Calculated properties

C40 TaSi2 (space group P6422), La substituting for Ta, 1 in 18
functional: vdW-DF-cx
remark: doubtful: it includes the strain energy of another functional's geometry
ΔE<sub>sub</sub>: 3.46 eV

monoclinic Ni2 Si3 Zr1 (space group C2/m), substitutional Sb impurity at the Si site (Sb<sub>Si</sub>) (5-fold site), on 1 of 24 sublattice sites
functional: r2SCAN+SOC
ΔE<sub>sub</sub>: 1.36 eV

monoclinic Bi1 F5 Ni1 (space group C2/c), substitutional S impurity at the F site (S<sub>F</sub>) (site 1 of 3), on 1 of 20 sublattice sites
functional: r2SCAN+rVV10
remark: not the ground state
ΔE<sub>sub</sub>: 4.32 eV

trigonal Bi1 Ge2 Sc1 Se5 (space group P3m1), substitutional Li impurity at the Ge site (Li<sub>Ge</sub>) (site 2 of 2), on 1 of 8 sublattice sites
functional: LAK
remark: doubtful: it includes the strain energy of another functional's geometry
ΔE<sub>sub</sub>: -1.95 eV

tetragonal manganese mononitride (MnN) (space group I4/mmm), substitutional S impurity at the N site (S<sub>N</sub>), on 1 of 16 sublattice sites
functional: DFT-PBEsol
ΔE<sub>sub</sub>: 1.58 eV

Ga2PAs (space group Pm), Sn substituting for P (site 1 of 4), 1 in 8
functional: hybrid DFT (HSE06)
remark: doubtful: it includes the strain energy of another functional's geometry
ΔE<sub>sub</sub>: 2.24 eV

Pt5NiAs (space group Pmmm), Sn substituting for As, 1 in 4
functional: hybrid DFT (HSE06)
remark: doubtful: it includes the strain energy of another functional's geometry
ΔE<sub>sub</sub>: -0.34 eV

trigonal C7 Ge1 Si7 Sn1 (space group P3m1), substitutional In impurity at the Si site (In<sub>Si</sub>) (site 4 of 7), on 1 of 21 sublattice sites
functional: DFT (LDA)
remark: doubtful: it includes the strain energy of another functional's geometry
ΔE<sub>sub</sub>: 0.44 eV